First-principles data

formula, symmetry, system, functional, remark, E_form [eV atom⁻¹]
ZrSn₃S₅Te₃, "P3m1, #156", -, r2SCAN+D3(BJ), -, -0.6
MoIr₃Al₂, "P4/mmm, #123", -, GGA-PBEsol, -, -0.7
Cd₃Hg₂S₃Te₂, "I-4m2, #119", -, PBEsol+D3, -, -0.4
MgHg₄Se₂Te₃, "R3m, #160", -, r2SCAN+D4, doubtful: it includes the strain energy of another functional's geometry, -0.4
In2GaAl5N8, Cm, -, r2SCAN meta-GGA, -, -1.1
RuCoCuAl, "P4mm, #99", -, DFT-LDA, doubtful: it includes the strain energy of another functional's geometry, -0.1
BiSbSe₃, "C2/m, #12", -, SG4, -, 0.0
La₂Co₂PbGe₃Si₂, "Cm, #8", -, r2SCAN meta-GGA, -, -0.5
PbZn4S2Te3, Cm, -, PET-OMAD-S (machine-learned potential), -, -0.4
CdIn₂SiO₆, "R3, #146", "R3 ordering, 62% unlike pairs", HSE06 hybrid DFT, -, -1.8
MgHfTe₂, "P6₃/mmc, #194", -, r2SCAN+rVV10, -, -0.8
IrCo2PdGa4, C2/m, C2/m order, HSE06 hybrid DFT, doubtful: it includes the strain energy of another functional's geometry, -0.5